V3WTe7Se in R3m
functional: r2SCAN+rVV10
site moments (Se): -0.10 μB